| crystal | space group | theory | average hole effective mass [m_0] |
|---|---|---|---|
| rock-salt SrTe | - | r²SCAN+rVV10, averaged at 300 K | 0.65 |
| Li3BiSeBr4 | R3m | r²SCAN+D4, averaged at 300 K | 3.64 |